Simulation summary

| Compound | Symmetry | System | Theory | Remark | Result |
|---|---|---|---|---|---|
| cubic diamond (carbon) | - | Mo substitutional (Mo_C), charge +1, 1 unpaired electron, no free-carrier scattering | r2SCAN + T-matrix and Boltzmann transport | this method missed its lab check on dopants that give free carriers; leaves out scattering by the defect's spin or reorientation; rough, as its electronic state depends on the k-points | lattice thermal conductivity at 300 K (1e17 defects/cm³) 2300 W/(m K); lattice thermal conductivity at 300 K (1e18 defects/cm³) 2080 W/(m K); lattice thermal conductivity at 300 K (1e19 defects/cm³) 1240 W/(m K); lattice thermal conductivity at 300 K (1e20 defects/cm³) 352 W/(m K) |
| amorphous-phase Ga₂O₃ | - | O atom (bonded to 4 Ga at 1.86 to 2.23 Å), defect-free, quenched sample 1 | LAK on r2SCAN geometries | such values missed their lab check; a learned potential made the glass | quadrupole coupling C_Q of ¹⁷O 4.60 MHz |
| clean silicon (001) surface with a 2×1 reconstruction | - | reaction SnH4(g) → SnH3* + H* (dissociative adsorption) at the two atoms of one dimer (bare Ge and bare Ge), 2.36 nm² cell | r2SCAN+rVV10 | - | length of the new Sn-Ge bond in the product 2.61 Å; length of the new H-Ge bond in the product 1.54 Å |
| P at the grain boundary of a Σ5 (001) twist bicrystal of fcc Ir | - | substituting for Ir, 2.71 solute atoms per nm² | PBEsol+SOC + Landauer transport | the same calculation in r2SCAN missed its lab check on pure metals' clean boundaries; the solute changed the boundary's structure; may not be converged | specific resistance added to the clean boundary's 0.179 fΩ m²; specific resistance 0.791 fΩ m²; mean electron reflection probability 60.3 %; Landauer conductance per area 0.7630 ×10¹⁵ S/m² |
| Si–Si bond breaking by HF attack on SiH₂(OH)-Si(SiH₃)₃ in water (cluster model for Si) | - | 3 further explicit waters, etchant at 1 mol/L, associative path | B3LYP-D4/C-PCM | this method missed its lab check | Gibbs energy rise at 25 °C (between the two points that set ωB97M-V's barrier) 66.5 kJ/mol |
| Ca–Cu pair (neutral atoms, isolated) | - | lowest electronic state found, head-on collision, by centre-of-mass energy | scalar-relativistic PBE0 | not checked against measurements | distance of closest approach (at 1000 eV) 0.512 Å; distance of closest approach (at 3000 eV) 0.3435 Å |
| CuAl₂ (copper dialuminide) | I4/mcm | one S atom captured by the Cu monovacancy, S next to 5 Al and 1 Cu, one Al atom moved from its own site to a site of Cu | DFT-r2SCAN | not checked against measurements | binding energy of interstitial S to the vacancy (positive if they attract, without zero-point energy) 0.54 eV; binding energy of interstitial S to the vacancy (positive if they attract, with zero-point energy) 0.56 eV |
| pristine AlN(101̄0) | - | O atom (in CHO2; bonded to C, and to Al of the surface; one of 2 alike) of reacted HCOOH (split into CHO2 (on Al) and H (on N)), coverage 1.08 per nm² | r2SCAN ΔSCF on r2SCAN+rVV10 geometries | not checked against measurements; other products may be lower; less sure, as electrons probably drifted into a level that the hole pulls down | core-level O 1s binding-energy shift (relative to O bonded to C in gaseous HCOOH) -0.77 eV; final-state (screening) part of the O 1s shift (relative to O bonded to C in gaseous HCOOH) -1.91 eV |